HSE06 run on 4H-SiC, O_C-Si_C pair, in its lowest form at each charge (remark: not checked against measurements) finished: ΔEf (q = 0) at a hydrostatic volume change ΔV/V0 = -1.5% = 368 meV, ΔEf (q = 0) at a hydrostatic volume change ΔV/V0 = +1.5% = -363 meV, ΔE_form (-2% biaxial strain, (001) plane, q = 0) = 743 meV, ΔE_form (+2% biaxial strain, (001) plane, q = 0) = -798 meV, change in defect formation energy at -1% strain under uniaxial stress along [100] for charge state 0, most favorable orientation = -14 meV, change in defect formation energy at +1% strain under uniaxial stress along [100] for charge state 0, most favorable orientation = -246 meV
HSE06 run on cubic Y2O3, vanadium at the Y position, in its lowest form at each charge (remark: the supercell may bias an open shell's anisotropy; a doubtful electronic state; not checked against measurements) finished: ΔEf (q = 0) at a hydrostatic volume change ΔV/V0 = -1.5% = -174 meV, ΔEf (q = 0) at a hydrostatic volume change ΔV/V0 = +1.5% = 166 meV, E_f(ε) − E_f(0) for charge state q = 0, biaxial strain ε = -2% in the (001) plane, most favorable orientation = -258 meV, E_f(ε) − E_f(0) for charge state q = 0, biaxial strain ε = +2% in the (001) plane, most favorable orientation = 195 meV, change in defect formation energy at -1% strain under uniaxial stress along [110] for charge state 0, most favorable orientation = -70 meV, change in defect formation energy at +1% strain under uniaxial stress along [110] for charge state 0, most favorable orientation = 29 meV
HSE06 run on CuAu-type In0.5Ga0.5As, C_As-C_As pair, an ordered alloy, in its lowest form at each charge (remark: the pair may not be bound; not checked against measurements) finished: ΔE^f (q = -2, EF = Ev, hydrostatic, ΔV/V0 = -1.5%) = -358 meV, E_form(ε_biax = -2%) − E_form(ε_biax = 0), (001) plane, q = -2, EF = EV = -671 meV, ΔE_form (-1% strain, uniaxial stress ∥ [100] of tetragonal cell, q = -2, EF at VBM, most stable orientation) = -249 meV, ΔE_form (+1% strain, uniaxial stress ∥ [100] of tetragonal cell, q = -2, EF at VBM, most stable orientation) = 73 meV
HSE06 run on rhombohedral LaAlO3, Hf_Al-V_O pair, in its lowest form at each charge (remark: rough, as the host's stress is far from linear; the supercell may bias an open shell's anisotropy; not checked against measurements) finished: ΔEf (q = 0) at a hydrostatic volume change ΔV/V0 = -1.5% = 240 meV, ΔEf (q = 0) at a hydrostatic volume change ΔV/V0 = +1.5% = -236 meV, ΔE_form (+2% biaxial strain, (001) plane, q = 0) = -548 meV, change in defect formation energy at -1% strain under uniaxial stress along [100] for charge state 0, most favorable orientation = 10 meV, change in defect formation energy at +1% strain under uniaxial stress along [100] for charge state 0, most favorable orientation = -75 meV
HSE06 run on MgO (space group Fm-3m), Li on Mg's site next to Ti on Mg's site, in its lowest form at each charge (remark: the supercell may bias an open shell's anisotropy; not checked against measurements) finished: ΔE^f (q = -1, EF = Ev, hydrostatic, ΔV/V0 = -1.5%) = 60 meV, ΔE^f (q = -1, EF = Ev, hydrostatic, ΔV/V0 = +1.5%) = -60 meV, formation energy relative to the unstrained crystal at -2% biaxial strain in the (001) plane, most stable orientation, defect charge -1, Fermi energy at the valence band edge = 9 meV, formation energy relative to the unstrained crystal at +2% biaxial strain in the (001) plane, most stable orientation, defect charge -1, Fermi energy at the valence band edge = -162 meV, formation enthalpy change of the defect in charge state -1 with uniaxial loading along [110] to -1% strain, preferred orientation, Fermi energy at the valence-band edge = -21 meV, formation enthalpy change of the defect in charge state -1 with uniaxial loading along [110] to +1% strain, preferred orientation, Fermi energy at the valence-band edge = -79 meV
HSE06 run on alpha-Al2O3, Y_Al-Y_Al pair, in its lowest form at each charge (remark: the supercell may bias an open shell's anisotropy; not checked against measurements) finished: ΔE^f (q = -1, EF = Ev, hydrostatic, ΔV/V0 = -1.5%) = 704 meV, ΔE^f (q = -1, EF = Ev, hydrostatic, ΔV/V0 = +1.5%) = -690 meV, E_form(ε_biax = -2%) − E_form(ε_biax = 0), (001) plane, q = -1, EF = EV = 1730 meV, formation enthalpy change of the defect in charge state -1 with uniaxial loading along [100] to -1% strain, preferred orientation, Fermi energy at the valence-band edge = 235 meV, formation enthalpy change of the defect in charge state -1 with uniaxial loading along [100] to +1% strain, preferred orientation, Fermi energy at the valence-band edge = -395 meV
HSE06 run on beta-Si3N4 (space group P63/m), Si_N-Ti_Si pair, in its lowest form at each charge (remark: not checked against measurements) finished: ΔE^f (q = +1, EF = Ev, hydrostatic, ΔV/V0 = -1.5%) = 427 meV, ΔE^f (q = +1, EF = Ev, hydrostatic, ΔV/V0 = +1.5%) = -429 meV, E_form(ε_biax = +2%) − E_form(ε_biax = 0), (001) plane, q = +1, EF = EV = -1282 meV, formation enthalpy change of the defect in charge state +1 with uniaxial loading along [100] to -1% strain, preferred orientation, Fermi energy at the valence-band edge = 74 meV, formation enthalpy change of the defect in charge state +1 with uniaxial loading along [100] to +1% strain, preferred orientation, Fermi energy at the valence-band edge = -310 meV
HSE06 run on ZB InP, Se_P-V_In pair, in its lowest form at each charge (remark: the spin is unsure) finished: ΔEf (q = 0) at a hydrostatic volume change ΔV/V0 = -1.5% = -31 meV, ΔEf (q = 0) at a hydrostatic volume change ΔV/V0 = +1.5% = 5 meV, E_f(ε) − E_f(0) for charge state q = 0, biaxial strain ε = -2% in the (001) plane, most favorable orientation = -107 meV, E_f(ε) − E_f(0) for charge state q = 0, biaxial strain ε = +2% in the (001) plane, most favorable orientation = -46 meV, change in defect formation energy at -1% strain under uniaxial stress along [110] for charge state 0, most favorable orientation = -25 meV, change in defect formation energy at +1% strain under uniaxial stress along [110] for charge state 0, most favorable orientation = -19 meV
HSE06 run on baddeleyite-type HfO2, N_O-Sn_Hf pair, in its lowest form at each charge (remark: not checked against measurements) finished: ΔE^f (q = +1, EF = Ev, hydrostatic, ΔV/V0 = -1.5%) = 48 meV, ΔE^f (q = +1, EF = Ev, hydrostatic, ΔV/V0 = +1.5%) = -50 meV, E_form(ε_biax = -2%) − E_form(ε_biax = 0), (001) plane, q = +1, EF = EV = -92 meV, formation energy relative to the unstrained crystal at -1% strain under [100] uniaxial stress, charge +1, Fermi energy at the valence band edge = -9 meV, formation energy relative to the unstrained crystal at +1% strain under [100] uniaxial stress, charge +1, Fermi energy at the valence band edge = 11 meV
HSE06 run on m-ZrO2, N_O-N_O pair, in its lowest form at each charge (remark: the spin is unsure; the supercell may bias an open shell's anisotropy; not checked against measurements) finished: ΔE^f (q = +2, EF = Ev, hydrostatic, ΔV/V0 = -1.5%) = 81 meV, ΔE^f (q = +2, EF = Ev, hydrostatic, ΔV/V0 = +1.5%) = -95 meV, E_form(ε_biax = -2%) − E_form(ε_biax = 0), (001) plane, q = +2, EF = EV = -47 meV, E_form(ε_biax = +2%) − E_form(ε_biax = 0), (001) plane, q = +2, EF = EV = -120 meV, formation energy relative to the unstrained crystal at -1% strain under [100] uniaxial stress, charge +2, Fermi energy at the valence band edge = -9 meV, formation energy relative to the unstrained crystal at +1% strain under [100] uniaxial stress, charge +2, Fermi energy at the valence band edge = 7 meV
HSE06 run on diamond-cubic Ge (space group Fd-3m), In_Ge-F_i pair, in its lowest form at each charge finished: ΔEf (q = 0) at a hydrostatic volume change ΔV/V0 = -1.5% = 179 meV, ΔEf (q = 0) at a hydrostatic volume change ΔV/V0 = +1.5% = -176 meV, E_f(ε) − E_f(0) for charge state q = 0, biaxial strain ε = -2% in the (001) plane, most favorable orientation = 295 meV, change in defect formation energy at -1% strain under uniaxial stress along [110] for charge state 0, most favorable orientation = 51 meV
HSE06 run on bixbyite In2O3, Zn_In-Zr_In pair, in its lowest form at each charge (remark: the supercell may bias an open shell's anisotropy; not checked against measurements) finished: ΔE^f (q = +1, EF = Ev, hydrostatic, ΔV/V0 = -1.5%) = -53 meV, ΔE^f (q = +1, EF = Ev, hydrostatic, ΔV/V0 = +1.5%) = 47 meV, formation energy relative to the unstrained crystal at -2% biaxial strain in the (001) plane, most stable orientation, defect charge +1, Fermi energy at the valence band edge = -140 meV, formation energy relative to the unstrained crystal at +2% biaxial strain in the (001) plane, most stable orientation, defect charge +1, Fermi energy at the valence band edge = 31 meV, formation enthalpy change of the defect in charge state +1 with uniaxial loading along [110] to -1% strain, preferred orientation, Fermi energy at the valence-band edge = -32 meV, formation enthalpy change of the defect in charge state +1 with uniaxial loading along [110] to +1% strain, preferred orientation, Fermi energy at the valence-band edge = 2 meV
HSE06 run on ordered Hf0.5Zr0.5O2 (space group Pc), N_O-Ti_Hf pair, an ordered alloy, in its lowest form at each charge (remark: not checked against measurements) finished: ΔE^f (q = +1, EF = Ev, hydrostatic, ΔV/V0 = -1.5%) = -29 meV, ΔE^f (q = +1, EF = Ev, hydrostatic, ΔV/V0 = +1.5%) = 11 meV, E_form(ε_biax = -2%) − E_form(ε_biax = 0), (001) plane, q = +1, EF = EV = -156 meV, E_form(ε_biax = +2%) − E_form(ε_biax = 0), (001) plane, q = +1, EF = EV = 42 meV, formation energy relative to the unstrained crystal at -1% strain under [100] uniaxial stress, charge +1, Fermi energy at the valence band edge = -48 meV, formation energy relative to the unstrained crystal at +1% strain under [100] uniaxial stress, charge +1, Fermi energy at the valence band edge = 38 meV
HSE06 run on zinc-blende ZnS, Na_Zn-V_Zn pair, in its lowest form at each charge (remark: the pair may not be bound; not checked against measurements) finished: ΔE^f (q = -3, EF = Ev, hydrostatic, ΔV/V0 = -1.5%) = 32 meV, ΔE^f (q = -3, EF = Ev, hydrostatic, ΔV/V0 = +1.5%) = -54 meV, formation energy relative to the unstrained crystal at -2% biaxial strain in the (001) plane, most stable orientation, defect charge -3, Fermi energy at the valence band edge = -187 meV, formation energy relative to the unstrained crystal at +2% biaxial strain in the (001) plane, most stable orientation, defect charge -3, Fermi energy at the valence band edge = -382 meV, formation enthalpy change of the defect in charge state -3 with uniaxial loading along [110] to -1% strain, preferred orientation, Fermi energy at the valence-band edge = -130 meV, formation enthalpy change of the defect in charge state -3 with uniaxial loading along [110] to +1% strain, preferred orientation, Fermi energy at the valence-band edge = -102 meV
HSE06 run on diamond (C), B_C-C_i pair, in its lowest form at each charge finished: ΔEf (q = 0) at a hydrostatic volume change ΔV/V0 = -1.5% = 501 meV, ΔEf (q = 0) at a hydrostatic volume change ΔV/V0 = +1.5% = -491 meV, E_f(ε) − E_f(0) for charge state q = 0, biaxial strain ε = -2% in the (001) plane, most favorable orientation = 686 meV, E_f(ε) − E_f(0) for charge state q = 0, biaxial strain ε = +2% in the (001) plane, most favorable orientation = -1466 meV, change in defect formation energy at -1% strain under uniaxial stress along [110] for charge state 0, most favorable orientation = 148 meV, change in defect formation energy at +1% strain under uniaxial stress along [110] for charge state 0, most favorable orientation = -499 meV
HSE06 run on β-Ga2O3 (space group C2/m), Li_Ga-Zn_Ga pair, in its lowest form at each charge (remark: the pair may not be bound; the supercell may bias an open shell's anisotropy; not checked against measurements) finished: ΔE^f (q = -2, EF = Ev, hydrostatic, ΔV/V0 = -1.5%) = 107 meV, ΔE^f (q = -2, EF = Ev, hydrostatic, ΔV/V0 = +1.5%) = -120 meV, E_form(ε_biax = -2%) − E_form(ε_biax = 0), (001) plane, q = -2, EF = EV = 154 meV, E_form(ε_biax = +2%) − E_form(ε_biax = 0), (001) plane, q = -2, EF = EV = -503 meV, formation energy relative to the unstrained crystal at -1% strain under [100] uniaxial stress, charge -2, Fermi energy at the valence band edge = 27 meV, formation energy relative to the unstrained crystal at +1% strain under [100] uniaxial stress, charge -2, Fermi energy at the valence band edge = -40 meV